Computed values

reaction of H$_{3}$PO$_{4}$ with Si(OH)$_{2}$F–OSiH$_{3}$ (model compound for SiO$_{2}$) that cleaves the Si–O linkage in aqueous solution, 3 further explicit waters, etchant at 1 mol/L, associative path | r2SCAN-D4/SMD//B3LYP-D4 (remark: this method missed its lab check; the change with temperature is unreliable) | log10 of the Eyring rate per bond in s⁻¹ (80 °C, 1 mol/L of etchant) 2.0 | log10 of the Eyring rate per bond in s⁻¹ (160 °C, 1 mol/L of etchant) 2.0
hydroxylated monoclinic ZrO2(-111), with 4.5 bridging OH per nm², reaction O-[C5H13O2Si]* + MoO2Cl2 → O-MoOCl2(O[C5H13O2Si])* at a full inhibitor layer of trimethoxy(propyl)silane (bound by Si(nPr)(OMe)3 + H* → SiC5H13O2* + CH4O; 2.3 per nm²), 1.33 nm² cell | optB88-vdW//r2SCAN+rVV10 (remark: not checked against measurements; other bonds change too) | reaction energy (from the separated reactants to the adsorbed products) -0.37 eV
SiC (silicon carbide) (P6$_{3}$mc), N on C's site at the Si core of the basal 30° Shockley partial, 4H polytype, Burgers vector 1/3⟨1-100⟩, line along ⟨11-20⟩, glide plane (0001), core structure: glide set, with its core atoms paired along the line, one defect per 12.3 Å of line | r2SCAN | distance from N to its nearest atom (at the core, charge +1) 1.85 Å | Löwdin charge of N (at the core, charge +1) -0.87 e | distance of its best site from the core's centre (charge +1) 2.3 Å | excess Voronoi volume of its best site in the clean core (charge +1) -3.0 %
LuPb$_{3}$ (Pm$\bar{3}$m) | RPBE + Boltzmann transport with electron-phonon scattering (remark: the same calculation in r2SCAN missed its lab check) | phonon-limited resistivity at 295 K 38.0 μΩ cm | electron mean free path at 295 K, as ρλ over the phonon-limited resistivity 2.72 nm
amorphous form of InGaZnO$_{4}$, In atom (bonded to 6 O; 2.91 Å from the defect) at interstitial H (charge +1; as a hydroxyl; nearest metals Zn at 2.2 Å, Ga at 2.4 Å, In at 2.7 Å, Ga at 2.8 Å and In at 2.9 Å) | LAK on r2SCAN geometries (remark: such values missed their lab check, which had only other elements; a learned potential made the glass) | quadrupole coupling C_Q of ¹¹⁵In 150 MHz
conversion of adsorbed CH$_{3}$OH and adsorbed oxygen into adsorbed CH$_{3}$O and adsorbed OH on Ru(0001) | rev-vdW-DF2 (remark: this method missed its lab check) | activation barrier from the separately adsorbed reactants 0.47 eV
a 5-atom Pt cluster on Ta(110), lowest flat-lying form | r2SCAN+rVV10 | shortest Pt-Pt distance within the cluster 2.79 Å | shortest distance to a surface Ta atom 2.54 Å | net Bader charge on the cluster -4.54 e | net Hirshfeld spin moment on the cluster 0.0 μB | adhesion energy against the free cluster frozen in this shape (positive if bound) 29.81 eV
OH-terminated α-cristobalite SiO$_{2}$(101), 4.9 single SiOH/nm², reaction O-Hf(NEtMe)(OH)2* + H2O → O-Hf(OH)3* + HNEtMe (co-reactant's ligand exchange; following O-H* + Hf(NEtMe)4 → O-Hf(NEtMe)3* + HNEtMe and then O-Hf(NEtMe)3* + H2O → O-Hf(NEtMe)2(OH)* + HNEtMe and then O-Hf(NEtMe)2(OH)* + H2O → O-Hf(NEtMe)(OH)2* + HNEtMe; the grafted Hf is bonded to one O and one OH of the surface), 1.63 nm² cell | ωB97M-V//r2SCAN+rVV10 (remark: r2SCAN+rVV10 missed its lab check on barriers) | activation barrier (from the adsorbed state) 0.23 eV | transition-state energy (relative to the separated reactants) -0.49 eV | reverse barrier (from the adsorbed products) 1.19 eV | overall barrier (largest rise from any state to a later one, desorption included) 1.12 eV